Computed values

Calculations on the product complex of the gas-phase abstraction TiBr4 + CH3 → TiBr3 + CH3Br (doublet) with PW6B95-D3(BJ)//ωB97X-D3(BJ) (remark: not checked against measurements) yield an enthalpy at 298 K relative to the separated reactants of -56.0 kJ/mol.

Calculations on the entrance-channel complex of the gas-phase TaBr₅ + AlCl₃ → TaBr₄Cl + AlBrCl₂ exchange reaction (singlet state) with ωB97M-V//ωB97X-D3(BJ) (remark: not checked against measurements) yield an enthalpy at 298 K relative to the separated reactants of -54.8 kJ/mol.

With ωB97M-V//ωB97X-D3(BJ), we obtain for the gas-phase complex formed between MoCl₄ and (CH₃)₃CNH₂ before protolysis releases HCl and leaves Mo((CH₃)₃CNH)Cl₃ (S = 1) (remark: not checked against measurements) an enthalpy at 298 K relative to the separated reactants of -110.8 kJ/mol.

With PBE0-D3(BJ)//ωB97X-D3(BJ), we obtain for the product complex of the gas-phase reaction Si(CH3)3(NHSi(CH3)3) + Si(OH)3(Si(OH)3) → Si(CH3)3(Si(OH)3) + Si(CH3)3(NHSi(OH)3) (singlet; second reactant: a molecular model of an oxygen vacancy, which is an Si-Si bond; surface modeled: silica) (remark: not checked against measurements) an enthalpy at 298 K relative to the separated reactants of -76.9 kJ/mol.

Calculations on an intermediate of the gas-phase ligand exchange Ni(CH2CHCH2)2 + SiH2Cl2 → Ni(CH2CHCH2)Cl + SiH2ClCH2CHCH2 (singlet, whose only reacting bonds are the old Ni-C and the new Ni-Cl and the new Si-C, off the path) with PW6B95-D3(BJ)//ωB97X-D3(BJ) (remark: not checked against measurements) yield an enthalpy at 298 K relative to the separated reactants of 47.6 kJ/mol.

Calculations on the reactant complex of the gas-phase ligand exchange Ru(C2H5)Cp(CO)2 + Al(CH3)2Cl → RuCpCl(CO)2 + Al(C2H5)(CH3)2 (singlet state) with PW6B95-D3(BJ)//ωB97X-D3(BJ) (remark: not checked against measurements) yield an enthalpy at 298 K relative to the separated reactants of -44.4 kJ/mol.

Calculations on a reaction intermediate on the gas-phase addition pathway from WOF₄ and BH₃ to WH(BH₂O)F₄ (total spin 0, having both the existing and the new bonds) with ωB97M-V//ωB97X-D3(BJ) (remark: not checked against measurements) yield an enthalpy at 298 K relative to the separated reactants of -39.5 kJ/mol.

With PBE0-D3(BJ)//ωB97X-D3(BJ) (ωB97X-V for some structures), we obtain for the reactant-side complex (gas-phase oxidative addition, Ni(CO)₃ + HI → NiHI(CO)₃) (singlet state) (remark: not checked against measurements) an enthalpy at 298 K relative to the separated reactants of -30.8 kJ/mol.

With PBE0-D3(BJ)//ωB97X-D3(BJ), we obtain for the product complex for the gas-phase ligand-exchange reaction AlF₃ + AlI₃ → AlF₂I + AlFI₂ (singlet state) (remark: not checked against measurements) an enthalpy at 298 K relative to the separated reactants of -174.0 kJ/mol.

Calculations on the product complex for the gas-phase ligand-exchange reaction BBr₃ + AlCl₃ → BBr₂Cl + AlBrCl₂ (singlet state) with ωB97M-V//ωB97X-D3(BJ) (remark: not checked against measurements) yield an enthalpy at 298 K relative to the separated reactants of -43.7 kJ/mol.

With PW6B95-D3(BJ)//ωB97X-D3(BJ), we obtain for the reactant complex of the gas-phase ligand exchange SiH3N(CH3)2 + AlH3 → SiH4 + AlH2(N(CH3)2) (singlet state) (remark: not checked against measurements) an enthalpy at 298 K relative to the separated reactants of -110.2 kJ/mol.

Calculations on the reactant complex of the gas-phase reaction Zr(N(CH3)2)4 + cyclo[NHSiH2NHSiH2] → Zr(cyclo[NSiH2NHSiH2])(N(CH3)2)3 + HN(CH3)2 (singlet; second reactant: a molecular model of a silazane ring of two Si; surface modeled: silicon nitride) with r²SCAN-D4//ωB97X-D3(BJ) (remark: not checked against measurements; a structure keeps a stray imaginary mode) yield an enthalpy at 298 K relative to the separated reactants of -68.8 kJ/mol.

Calculations on the product complex of the gas-phase reaction HfCpCl3 + Si(OSiH3)3 → HfCpCl2 + SiCl(OSiH3)3 (doublet; second reactant: a molecular model of an E′ centre, which is a threefold Si with an unpaired electron; surface modeled: silica) with PW6B95-D3(BJ)//ωB97X-D3(BJ) (remark: not checked against measurements; strong spin-orbit coupling is left out) yield an enthalpy at 298 K relative to the separated reactants of -61.5 kJ/mol.

Calculations on the reactant-side complex (gas-phase oxidative addition, IrCl(CO)₂ + NH₃ → IrH(NH₂)Cl(CO)₂) (singlet state) with r²SCAN-D4//ωB97X-D3(BJ) (remark: not checked against measurements) yield an enthalpy at 298 K relative to the separated reactants of -156.6 kJ/mol.

With PW6B95-D3(BJ)//ωB97X-D3(BJ), we obtain for the reactant complex of the gas-phase protolysis RhCl(CO)2 + HI → RhI(CO)2 + HCl (singlet) (remark: not checked against measurements) an enthalpy at 298 K relative to the separated reactants of -74.6 kJ/mol.

With PW6B95-D3(BJ)//ωB97X-D3(BJ), we obtain for the pre-reaction adduct MoO₂Br₂·SiH₃OH that goes on to form MoO(OSiH₃)(OH)Br₂ in the gas phase (singlet; second reactant: a molecular model of a lone silanol, in its smallest model; surface modeled: silica) (remark: not checked against measurements) an enthalpy at 298 K relative to the separated reactants of -31.0 kJ/mol.

With ωB97M-V//ωB97X-D3(BJ), we obtain for a reaction intermediate of NbBr₅ + AlH₃ → NbHBr₄ + AlH₂Br (ligand exchange, gas phase) (total spin 0, having both the existing and the new bonds) (remark: not checked against measurements) an enthalpy at 298 K relative to the separated reactants of -132.9 kJ/mol.

With PW6B95-D3(BJ)//ωB97X-D3(BJ), we obtain for the reactant complex of the gas-phase oxidative addition Ir(MeCp) + HI → IrH(MeCp)I (S = 1) (remark: not checked against measurements; strong spin-orbit coupling is left out) an enthalpy at 298 K relative to the separated reactants of -120.2 kJ/mol.

With r²SCAN-D4//ωB97X-D3(BJ), we obtain for the product-complex minimum on the gas-phase potential energy surface for the protolysis MoOF₄ + HCl → MoOClF₃ + HF (singlet state) (remark: not checked against measurements) an enthalpy at 298 K relative to the separated reactants of -9.8 kJ/mol.

Calculations on the reactant complex of the gas-phase ligand exchange SiH3N(CH3)2 + Al(C2H5)3 → SiH2(CH2CH3)(N(CH3)2) + AlH(C2H5)2 (singlet state) with ωB97M-V//ωB97X-D3(BJ) (remark: not checked against measurements) yield an enthalpy at 298 K relative to the separated reactants of -93.7 kJ/mol.

With PW6B95-D3(BJ)//ωB97X-D3(BJ), we obtain for the product complex of the gas-phase reaction CH3CH2OH + Si(OH)3(Si(OH)3) → SiH(OH)3 + Si(OH)3(OCH2CH3) (singlet; second reactant: a molecular model of an oxygen vacancy, which is an Si-Si bond; surface modeled: silica) (remark: not checked against measurements) an enthalpy at 298 K relative to the separated reactants of -181.4 kJ/mol.

With PW6B95-D3(BJ)//ωB97X-D3(BJ), we obtain for the reactant complex of the gas-phase oxidative addition Ru(CH3)Cp(CO) + NH3 → RuH(CH3)(NH2)Cp(CO) (singlet state) (remark: not checked against measurements) an enthalpy at 298 K relative to the separated reactants of -106.6 kJ/mol.

Calculations on a reaction intermediate of NbCl₅ + Al(C₂H₅)₃ → Nb(C₂H₅)Cl₄ + Al(C₂H₅)₂Cl (ligand exchange, gas phase) (total spin 0, having both the existing and the new bonds) with r²SCAN-D4//ωB97X-D3(BJ) (remark: not checked against measurements) yield an enthalpy at 298 K relative to the separated reactants of -78.2 kJ/mol.

Calculations on the product complex of the gas-phase ligand exchange Ga(CH3)3 + AlCl3 → Ga(CH3)2Cl + Al(CH3)Cl2 (singlet) with r²SCAN-D4//ωB97X-D3(BJ) (remark: not checked against measurements) yield an enthalpy at 298 K relative to the separated reactants of -142.0 kJ/mol.

Calculations on the product complex of the gas-phase ligand exchange Ru(Me-amd)2(CO)2 + BH3 → RuH(Me-amd)(CO)2 + BH2N(C(CH3)(NCH3))(CH3) (singlet; Me-amd: N,N'-dimethylacetamidinate) with r²SCAN-D4//ωB97X-D3(BJ) (remark: not checked against measurements) yield an enthalpy at 298 K relative to the separated reactants of -302.7 kJ/mol.

Calculations on the reactant-side complex (gas-phase oxidative addition, PtCl₂(CO) + HCl → PtHCl₃(CO)) (singlet state) with ωB97M-V//ωB97X-D3(BJ) (remark: not checked against measurements) yield an enthalpy at 298 K relative to the separated reactants of -88.7 kJ/mol.

Calculations on the product-complex minimum on the gas-phase potential energy surface for the protolysis GaF₃ + HCl → GaClF₂ + HF (singlet state) with r²SCAN-D4//ωB97X-D3(BJ) (remark: not checked against measurements) yield an enthalpy at 298 K relative to the separated reactants of -88.0 kJ/mol.

With r²SCAN-D4//ωB97X-D3(BJ), we obtain for the product complex for the gas-phase ligand-exchange reaction TiCl₄ + Al(CH₃)₃ → Ti(CH₃)Cl₃ + Al(CH₃)₂Cl (singlet state) (remark: not checked against measurements) an enthalpy at 298 K relative to the separated reactants of -70.8 kJ/mol.

With PW6B95-D3(BJ)//ωB97X-D3(BJ), we obtain for the entrance-channel complex of the gas-phase SiCl(CH₃)₃ + BH₃ → SiH(CH₃)₃ + BH₂Cl exchange reaction (singlet state) (remark: not checked against measurements) an enthalpy at 298 K relative to the separated reactants of -29.0 kJ/mol.

Calculations on the product complex of the gas-phase ligand exchange Sn(N(CH3)2)4 + AlH3 → SnH(N(CH3)2)3 + AlH2(N(CH3)2) (singlet) with PBE0-D3(BJ)//ωB97X-D3(BJ) (remark: not checked against measurements) yield an enthalpy at 298 K relative to the separated reactants of -242.6 kJ/mol.

Calculations on the product adduct of Mo(NH₂)Cl₄ and SiCl(NH₂)₃ resulting from the gas-phase reaction between MoCl₅ and Si(NH₂)₄ (doublet; second reactant: a molecular model of an amino group; surface modeled: silicon nitride) with r²SCAN-D4//ωB97X-D3(BJ) (remark: not checked against measurements) yield an enthalpy at 298 K relative to the separated reactants of -130.3 kJ/mol.

With PBE0-D3(BJ)//ωB97X-D3(BJ), we obtain for the complex between the products MoO₂F and HF of the gas-phase MoO₂F₂ + H abstraction reaction (spin multiplicity 2) (remark: not checked against measurements) an enthalpy at 298 K relative to the separated reactants of -56.2 kJ/mol.